Computed values

compound & symmetry & case & theory & result & observed \\
\hline
K2AcLaSe4 & P2/m & - & DSH & calculated energy band gap 3.9 eV & - \\
TiSn$_{3}$S$_{4}$Se$_{4}$ & P3m1 & - & SCAN+rVV10 & E$_{f}$ -0.6 eV per atom & - \\
In$_{2}$Bi$_{3}$SbTe$_{2}$ & P1 & - & PET-OMat-S (machine-learned potential) & Hill-averaged shear modulus G$_{H}$ 12.57 GPa; E$_{Hill}$ 31.50 GPa; frequency of the highest optical mode at Γ in the computed cell 141.7 cm^-1; mixing energy relative to InSb$_{2}$Te and InBi$_{2}$Te in the P-1 structure -2.243 meV atom⁻¹; Poisson's ratio from the Hill-averaged bulk and shear moduli 0.253; aggregate compressional wave velocity V$_{P}$ 2.254 km/s & - \\
Pd$_{2}$SiGeS$_{8}$ & P-1 & - & r²SCAN+D3(BJ) & mass density 4.202 g cm⁻³; average nearest-neighbor distance ⟨d$_{NN}$⟩ 2.330 angstrom; cell length a 5.926 angstrom; unit-cell parameter b 6.822 angstrom; unit-cell edge length c 6.822 angstrom; average bond length from Si to its 6 closest atoms 2.313 angstrom & - \\
LiTiPdGa & F-43m & - & LDA & mean atomic volume 13 A^3/atom & - \\
Zr$_{3}$MoIr$_{2}$ & Cmmm & - & r²SCAN & DOS within ~0.2 eV of E$_{F}$ 0.414 states/eV per atom & - \\
TiSnPtS6 & R3 & +2.4% biaxial strain in the (0001) plane, other dimensions held & HSEsol+SOC & calculated energy band gap 1.2 eV & - \\
Ca$_{2}$TlInBr$_{5}$Cl & P1 & - & r²SCAN+SOC & E$_{f}$ -1.9 eV per atom & - \\
SnSe & Fmm2 & under an applied pressure of 3 GPa & rVV10 & cell length a 5.981 angstrom; unit-cell parameter b 12.36 angstrom; unit-cell edge length c 5.981 angstrom; mass density 5.938 g cm⁻³; average nearest-neighbor distance ⟨d$_{NN}$⟩ 2.774 angstrom; shortest Se–X distance (X in the first shell) 2.774 angstrom & SnSe (orthorhombic distorted rock salt, Pnma) at ambient pressure: density = 6.18 g/cm³ (300 K) \\
Ruddlesden–Popper Sr3Ti2O7 & I4/mmm & +1.6% biaxial strain in the (001) plane, other dimensions held & LDA & calculated min. direct gap 2.036 eV & - \\
FeSi2 & P4/mmm & -1% uniaxial strain along [001] & vdW-DF3-opt1 & minimum optical phonon frequency ω$_{min}$ at the Γ point (imaginary modes negative) 225.0 cm^-1 & - \\
Zr$_{4}$InAl & P-6m2 & - & SOGGA11 & mean atomic volume 22 A^3/atom & - \\
Sc$_{3}$ZrCu$_{2}$ & P4/mmm & biaxial ε$_{∥}$ = +2.4%, (001) plane & GGA-PBEsol & minimum optical phonon frequency ω$_{min}$ at the Γ point (imaginary modes negative) 91.75 cm^-1 & - \\
HgSb$_{2}$Se$_{2}$Cl$_{2}$ & C2/m & biaxial ε$_{∥}$ = +2.4%, (001) plane & optB88-vdW & energy difference ΔE with respect to the unstrained lattice 4.127 meV atom⁻¹; average in-plane normal stress (+ tensile, − compressive) 0.922 GPa & - \\
CdSiN$_{2}$ & I-42d & - & r²SCAN & mean atomic volume 12 A^3/atom & - \\
Si$_{6}$CSn$_{4}$Ge & P1 & - & r²SCAN & mass density 4.481 g cm⁻³; average nearest-neighbor distance ⟨d$_{NN}$⟩ 2.281 angstrom; cell length a 5.633 angstrom; unit-cell parameter b 6.893 angstrom; unit-cell edge length c 8.020 angstrom; average bond length from Ge to its 4 closest atoms 2.449 angstrom & - \\
Ba$_{2}$MgCdAu$_{4}$Zn$_{4}$ & C2/m & - & GGA-PBEsol & mean atomic volume 22 A^3/atom & - \\
CaLa$_{2}$InN & P4/mmm & - & LDA & calculated energy band gap 0.0 eV & - \\
Sc$_{2}$AgIn & Fm-3m & - & HISS & minimum optical phonon frequency ω$_{min}$ at the Γ point (imaginary modes negative) 78.23 cm^-1 & - \\
Fe$_{6}$ZnGe & P4/mmm & - & LDA & magnetic moment per atom 1.7 μ_B/atom & - \\
MgCdPt$_{2}$O$_{6}$ & R3 & - & GGA-PBEsol & conduction-band effective mass 1.50 mₑ & - \\
MgHg2SSe2 & Immm & - & HSE06 & mean atomic volume 22 A^3/atom & - \\
YSc$_{2}$InN$_{4}$ & I-4m2 & - & GGA-PBEsol & minimum optical phonon frequency ω$_{min}$ at the Γ point (imaginary modes negative) 138.0 cm^-1 & - \\
Ga$_{5}$AsSb$_{4}$ & I-4m2 & - & HSE06 & calculated min. direct gap 0.695 eV & GaAs0.2Sb0.8 (alloy, F-43m): band gap = 0.68 eV (polycrystal, 300 K, optical) \\
Ag2B2TeSe3 & C2 & - & GGA-PBEsol & mean atomic volume 20 A^3/atom & - \\
MgCu$_{2}$SnTe$_{4}$ & I-42m & - & PBE0 & calculated energy band gap 1.6 eV & - \\
GeSbTe3 & R3m & - & SCAN+rVV10 & E$_{f}$ 0.0 eV per atom & - \\
Pd$_{2}$Au & Immm & - & GGA-PBEsol & mean atomic volume 15 A^3/atom & - \\
LiAgIn2 & Fm-3m & - & GAM & DOS within ~0.2 eV of E$_{F}$ 0.331 states/eV per atom; ⟨v$_{F}$⟩ 12.98 10⁵ m/s & - \\
NbSiC2 & P63mc & - & r²SCAN & room-temperature resistivity 50 micro-ohm cm & - \\
LaLiO2 & P63/mmc & - & HISS & mean atomic volume 18 A^3/atom & - \\
MgSnSb2 & I-42d & - & r²SCAN & bulk elastic modulus 41 GPa & - \\